Calculated properties

Compound & Symmetry & Case & Theory & Result \\
\hline
Au3In2 & C2/m & on the lattice of Au3Cd2 & PBEsol & average nearest-neighbor distance 2.854 Å; average distance from the In site to its 12 nearest neighbors 2.944 Å \\
Cu₄S₂SeTe & P3m1, #156 & - & PBEsol & average nearest-neighbor distance 2.269 Å; cell parameter a 3.667 Å; lattice constant c 13.17 Å; average distance from the Cu site to its 4 nearest neighbors 2.337 Å \\
AlGa₃N₃P & P3m1, #156 & under +4.5% shear between [0001] and [1-100] & PBEsol & average nearest-neighbor distance 1.977 Å; minimum distance from N to its nearest neighbors 1.887 Å; maximum distance from N to its first-shell neighbors 2.018 Å \\
HfSeO & - & 2D sheet, strained +0.5% along both in-plane axes & PBEsol & average nearest-neighbor distance 2.298 Å; thickness excluding van der Waals radii 2.520 Å; minimum distance from Hf to its nearest neighbors 2.132 Å; maximum distance from Hf to its first-shell neighbors 2.132 Å \\
Hg₃Pb₂SeTe₄ & Imm2, #44 & under +3.6% shear between [001] and [100] & PBEsol & average nearest-neighbor distance 2.807 Å; minimum distance from Te to its nearest neighbors 2.787 Å; maximum distance from Te to its first-shell neighbors 3.378 Å \\
Al₃Ni & Imm2, #44 & same cell size and shape as TiAl₃ & PBE & average nearest-neighbor distance 2.547 Å; average distance from the Ni site to its 12 nearest neighbors 2.803 Å \\
beta-Si₃N₄ & - & uniaxial ε_[1-100] = +3.6%, ε⊥ = 0 & PBE & average nearest-neighbor distance 1.763 Å; minimum distance from N to its nearest neighbors 1.760 Å; maximum distance from N to its first-shell neighbors 1.784 Å \\
RhNb & Pmma, #51 & under +1.5% shear between [010] and [100] & r²SCAN & average nearest-neighbor distance 2.724 Å; minimum distance from Nb to its nearest neighbors 2.724 Å; maximum distance from Nb to its first-shell neighbors 3.011 Å \\